First-principles data

| Compound | Symmetry | System | Method | Result |
|---|---|---|---|---|
| KLaTe2 | R-3m | - | SCAN+rVV10 | calculated direct band gap 2.428 eV |
| GaAl2N2P | Cm | - | DFT-PBEsol | incompressibility 143 GPa |
| Pd3Cu2In | P-6m2 | - | DFT-PBEsol | elastic stiffness coefficient c33 239.2 GPa; elastic stiffness coefficient c44 42.80 GPa; ħω_p (directional average) 5.127 eV; ħω_p,ab 5.617 eV; Drude ħω_p (c-axis component) 3.971 eV; direction-averaged ρλ 8.585 10⁻¹⁶ Ω m² |
| Sc2SbBi | P6_3/mmc | +1.5% biaxial strain in the (0001) plane, other dimensions held | DFT (r2SCAN) | lowest optical-branch frequency at the BZ center (negative for an imaginary mode) 55.19 cm⁻¹ |